Computed values

We ran DFT (r2SCAN) on CrLiK$_{2}$H$_{6}$ (No. 164) and found that its H-site V$_{zz}$ is 0.58 ×10²¹ V/m², its asymmetry parameter of the electric field gradient at H is 0.26, its size of the H NMR quadrupolar coupling C$_{Q}$ is 0.040 MHz and its frequency of the uppermost H NQR line is 0.032 MHz.

When TiHfO$_{4}$ (No. 1) is calculated with GW (G0W0@r²SCAN), the calculated energy band gap is 4.9 eV. When TiHfO4 (orthorhombic, Pbcn) is measured, the optical gap is 3.42 eV (film, annealed, indirect allowed transition, XPS Hf:Ti 0.38:0.62, optical absorption).

We ran DFT (r2SCAN) on MgZnAl3 (P21/m) and found that its K$_{0}$ is 67 GPa.

We ran r²SCAN+rVV10 on PaPmSr$_{2}$S$_{6}$ (No. 14) (remark: 4f levels left out) and found that its convex hull distance ΔE$_{hull}$ is 0.0 meV atom⁻¹, its mass per unit volume is 4.66 g/cm^3 and its ΔE$_{f}$ with SOC is -2.226 eV per atom.

When Zr2O(PO4)2 (Cmce) is calculated with DFT (r2SCAN), the energy spacing of the two uppermost valence bands is 0.00 eV.

When Zn$_{2}$HfSc (No. 123) is calculated with DFT (r2SCAN), the reflectance at a wavelength of 450 nm is 50 %, the reflectance at a wavelength of 550 nm is 53 %, the reflectance at a wavelength of 633 nm is 52 % and the reflectance at a wavelength of 650 nm is 52 %.

When Mn$_{3}$WP$_{6}$O$_{24}$ (No. 146) is calculated with hybrid DFT (HSE06), the max. abs. magnetic moment per Mn atom (within atomic spheres) is 2.62 μ_B.

When Ni(UO$_{2}$)$_{2}$(PO$_{4}$)$_{2}$·12H$_{2}$O (No. 2) is calculated with r²SCAN+U+rVV10, the μ$_{0M}$ is 0.045 T.

We ran r²SCAN with spin–orbit coupling on Ti$_{3}$Pb$_{2}$O$_{8}$ (No. 12) and found that its valence-band spin-splitting energy is 0.00 meV, its valence-band spin-splitting coefficient α is 0.00 eV Å, its CB spin splitting is 0.00 meV and its CB spin-splitting coefficient α is 0.00 eV Å.

We ran r²SCAN+rVV10 on HfAg$_{3}$Te$_{4}$ (No. 215) and found that its Ag 4d projected DOS at the Fermi level (states/eV per Ag atom) is 0.41, its Hf 5d projected DOS at the Fermi level (states/eV per Hf atom) is 0.76, its Te 5s projected DOS at the Fermi level (states/eV per Te atom) is 0.005 and its Te 5p projected DOS at the Fermi level (states/eV per Te atom) is 1.35.

We ran r²SCAN with spin–orbit coupling on Fr4Mn3F10 (I4/mmm) and found that its magnetocrystalline anisotropy K is 0.030 MJ/m³ and its MAE is 0.019 meV per magnetic atom.

When Zn$_{2}$AuSr$_{8}$ (No. 2) is calculated with DFT (r2SCAN), the average volume per atom is 45 Å³ per atom.